DFT results

Within r2SCAN+rVV10, hexagonal WN(10-12) with a face-centered cubic Rh(100) overlayer is found to have an interfacial work of separation of 5.13 J/m^2, a minimum distance across the interface d<sub>min</sub> of 2.35 Å and a work function difference (Rh minus WN) of 0.529 eV.
Within r2SCAN+rVV10 with HSE06 band edges, face-centered cubic Au(111) deposited on hexagonal BaAgSb(0001) (remark: this method failed a lab check: a barrier's change between two metals on one substrate) is found to have an electron injection barrier of 0.804 eV and a hole injection barrier of -0.449 eV.
Within r2SCAN with HSE06 band edges, a film of Cd on CdTe(110) (remark: this method failed a lab check: a barrier's change between two contacts on one III–V crystal; this method failed a lab check: a barrier's change between two nitrides or other such compounds on Si or Ge) is found to have an electron injection barrier of 0.179 eV and a hole injection barrier of 1.06 eV. In the lab, Cd on CdTe shows a Schottky barrier for holes of 1.18 eV.
YOI on ZrS2 was studied in r2SCAN+rVV10, where its E<sub>bind</sub> equals 12.0 meV/Å², its interlayer distance equals 3.53 Å and its interface dipole energy equals -0.107 eV.
cubic PrN(100) with a fcc Cu(100) overlayer was studied in r2SCAN+rVV10, where its minimum distance across the interface d<sub>min</sub> equals 2.03 Å and its interface dipole potential equals 1.86 eV.
bilayer Nb2AgTe4 was studied in r2SCAN+rVV10 (remark: this method failed a lab check: work of separation), where its work of adhesion equals 0.459 J/m^2.
Cr-doped Al at 550 K was studied in r2SCAN, where its grain-boundary segregation free energy ΔG<sub>seg</sub> equals -0.051 eV, its most negative segregation energy equals -0.170 eV and its misfit volume ΔV equals -3.42 Å³.
tetragonal Ba<sub>4</sub>Sb<sub>2</sub>O(001)/HfO<sub>2</sub>(010) [Pbca] was studied in r2SCAN+rVV10 with HSE06 band edges, where its valence band offset (Ba<sub>4</sub>Sb<sub>2</sub>O relative to HfO<sub>2</sub>) equals 4.56 eV and its conduction band offset (Ba<sub>4</sub>Sb<sub>2</sub>O relative to HfO<sub>2</sub>) equals -0.491 eV.
cubic ZrB<sub>12</sub>(111) with a body-centered cubic Na(111) overlayer, fit 3 was studied in r2SCAN+rVV10, where its minimum distance across the interface d<sub>min</sub> equals 2.50 Å.
Within r2SCAN, HfMoP (P-62m) is found to have a volume per atom of 15.6 Å3/atom.
Within r2SCAN+rVV10, monoclinic ZrO<sub>2</sub>(11-1) with an orthorhombic PtGe<sub>2</sub>(010) overlayer is found to have a minimum distance across the interface d<sub>min</sub> of 1.85 Å and an interface dipole potential of 0.626 eV.
Within r2SCAN+rVV10, rhombohedral AlF<sub>3</sub>(10-14) with a tetragonal AlGaAs<sub>2</sub>(100) [zincblende (110)] overlayer is found to have an interfacial work of separation of 0.915 J/m^2, a minimum distance across the interface d<sub>min</sub> of 1.80 Å and an interface dipole potential of -1.47 eV.
Within r2SCAN+rVV10, high-temperature BaSiO<sub>3</sub>(001) with a face-centered cubic Au(100) overlayer (remark: this method failed a lab check: work of separation) is found to have an interfacial work of separation of 0.694 J/m^2.
P63/mmc Mo2GaC(0001) on C2/m MnPS3(001) was studied in r2SCAN+rVV10, where its minimum distance across the interface d<sub>min</sub> equals 2.40 Å and its interface dipole potential equals -0.0620 eV.
orthorhombic Nb<sub>2</sub>B<sub>3</sub>(111) with a body-centered cubic Na(110) overlayer, fit 4 was studied in r2SCAN+rVV10, where its interfacial work of separation equals 1.39 J/m^2, its minimum distance across the interface d<sub>min</sub> equals 2.65 Å and its work function difference (Na minus Nb<sub>2</sub>B<sub>3</sub>) equals -1.40 eV.
monoclinic Lu<sub>2</sub>SiO<sub>5</sub>(11-1) with a cubic CdTe(111)B overlayer was studied in r2SCAN+rVV10, where its interfacial work of separation equals 0.853 J/m^2, its minimum distance across the interface d<sub>min</sub> equals 2.21 Å and its interface dipole potential equals 1.18 eV.
Within r2SCAN+rVV10, tetragonal CsAgO(110) with a loellingite FeAs<sub>2</sub>(010) overlayer is found to have an interfacial work of separation of 0.358 J/m^2, a minimum distance across the interface d<sub>min</sub> of 3.24 Å and an interface dipole potential of 2.02 eV.
R-3c PrAlO3(11-20) on F-43m InP(110) was studied in r2SCAN+rVV10 with HSE06 band edges (remark: 4f levels left out), where its valence band offset (PrAlO<sub>3</sub> relative to InP) equals -2.89 eV and its conduction band offset (PrAlO<sub>3</sub> relative to InP) equals 1.18 eV.
monolayer Bi2Te3 on TiN(100) was studied in r2SCAN+rVV10 with HSE06 band edges (remark: this method failed a lab check: a barrier's change between two contacts, against spectra), where its hole injection barrier equals 1.61 eV.
Within r2SCAN+rVV10, trigonal Ho<sub>2</sub>O<sub>2</sub>Se(0001) with a chalcopyrite MgGeP<sub>2</sub>(110) overlayer is found to have an interfacial work of separation of 0.709 J/m^2, a minimum distance across the interface d<sub>min</sub> of 1.76 Å and an interface dipole potential of 1.06 eV.
Within r2SCAN, a film of Ga on CdS(10-10) is found to have an energy per unit interface area of 0.370 J/m^2.
Within r2SCAN+rVV10 with HSE06 band edges, Fm-3m Ag(110) on Cmcm Sr2Ta2O7(010) (remark: this method failed a lab check: a barrier's change between two metals on one substrate) is found to have an electron injection barrier of 0.349 eV and a hole injection barrier of 4.01 eV.
Within HSE06 with r2SCAN's spin-orbit shift, a ZrSSe/MoSe<sub>2</sub> heterobilayer is found to have a theoretical energy gap of MoSe<sub>2</sub> of 1.79 eV and a theoretical energy gap of ZrSSe of 1.38 eV.
Within r2SCAN+rVV10, tetragonal AgAlS<sub>2</sub>(101) with a cubic CaO(100) overlayer is found to have an interfacial work of separation of 0.891 J/m^2, a minimum distance across the interface d<sub>min</sub> of 1.77 Å and an interface dipole potential of -2.43 eV.
monoclinic Lu<sub>2</sub>WO<sub>6</sub>(101) with a rhombohedral Ti<sub>5</sub>Al<sub>2</sub>C<sub>3</sub>(0001) overlayer was studied in r2SCAN+rVV10 (remark: this method failed a lab check: work of separation), where its interfacial work of separation equals 3.55 J/m^2.
Within r2SCAN+rVV10 with HSE06 band edges, cubic GaAs(111)B/trigonal MgO<sub>2</sub>H<sub>2</sub>(0001) is found to have a valence band offset (GaAs relative to MgO<sub>2</sub>H<sub>2</sub>) of 4.24 eV and a conduction band offset (GaAs relative to MgO<sub>2</sub>H<sub>2</sub>) of -1.00 eV.
BaTiOF4 (Pbcm) was studied in r2SCAN, where its enthalpy of formation equals -3.93 eV/atom.
orthorhombic CuSbS<sub>2</sub>(001) with a body-centered cubic Nb(110) overlayer was studied in r2SCAN+rVV10 (remark: this method failed a lab check: work of separation), where its interfacial work of separation equals 3.19 J/m^2.
Within r2SCAN, a (10-10) slab of NaBaHg<sub>6</sub> (P-6m2) is found to have a γ<sub>surf</sub> of 0.32 J/m^2.
Within r2SCAN, SrAs<sub>2</sub>O<sub>6</sub> (P-31m) is found to have an enthalpy of formation of -1.93 eV/atom.
Within r2SCAN, Pt2PdSi (Cmcm) is found to have an enthalpy of formation of -0.58 eV/atom.
Within r2SCAN+rVV10 with HSE06 band edges, skutterudite IrAs<sub>3</sub>(110)/cubic InP(110) is found to have a valence band offset (IrAs<sub>3</sub> relative to InP) of 1.44 eV and a conduction band offset (IrAs<sub>3</sub> relative to InP) of 0.789 eV.